rhombohedral Bi2Te3(0001) deposited on tetragonal SrWO4(001)
functional: r2SCAN+rVV10 with HSE06 band edges
valence band offset ΔE_v (positive if lower in SrWO4): 2.69 eV
conduction band offset ΔE_c (positive if lower in SrWO4): -3.18 eV

rhombohedral Al6Ge5(11-20) deposited on rhombohedral Th3N4(0001)
functional: r2SCAN+rVV10 with HSE06 band edges
valence band offset ΔE_v (positive if lower in Th3N4): 1.00 eV
conduction band offset ΔE_c (positive if lower in Th3N4): -0.44 eV

rhombohedral LaAlO3(10-14) deposited on rhombohedral BiAlO3(11-20)
functional: r2SCAN+rVV10 with HSE06 band edges
remark: this method missed its lab check
valence band offset ΔE_v (positive if lower in BiAlO3): -0.28 eV
conduction band offset ΔE_c (positive if lower in BiAlO3): 1.46 eV

P41212 SiO2(100) on Pa-3 PtAs2(110)
functional: r2SCAN+rVV10 with HSE06 band edges
valence band offset ΔE_v (positive if lower in PtAs2): -3.51 eV
conduction band offset ΔE_c (positive if lower in PtAs2): 3.40 eV

F-43m CdTe(100) on Fm-3m PbTe(100)
functional: r2SCAN+rVV10 with HSE06 band edges
remark: this method missed its lab check
valence band offset ΔE_v (positive if lower in PbTe): -0.10 eV
conduction band offset ΔE_c (positive if lower in PbTe): 0.99 eV
lab value: the interface of PbTe with CdTe: valence band offset = 0.135 eV (in size, (111) face, PbTe on CdTe(111)B, photoemission), conduction band offset = 1.145 eV (in size, (111) face, PbTe on CdTe(111)B, photoemission)

tetragonal CaHI(001) deposited on cubic C(100)
functional: r2SCAN+rVV10 with HSE06 band edges
valence band offset ΔE_v (positive if lower in C): -0.28 eV
conduction band offset ΔE_c (positive if lower in C): -1.67 eV

cubic HfO2(111) deposited on SiC(111)B (F-43m)
functional: r2SCAN+rVV10 with HSE06 band edges
valence band offset ΔE_v (positive if lower in SiC): -3.96 eV
conduction band offset ΔE_c (positive if lower in SiC): -0.75 eV
lab value: the interface of HfO2 with SiC (4H): conduction band offset = 1.1 eV (HfO2's edge is the higher); the interface of SiC with HfO2 (amorphous): valence band offset = 1.74 eV (in size, film, approximate)

R-3m GeSb2Te4(0001) on Pna21 CdP2(100)
functional: r2SCAN+rVV10 with HSE06 band edges
remark: this method missed its lab check
valence band offset ΔE_v (positive if lower in CdP2): 0.39 eV
conduction band offset ΔE_c (positive if lower in CdP2): -1.58 eV